[GGA-PBEsol] titania (C2/c): average distance from Ti to its 4 nearest neighbors = 1.809 Å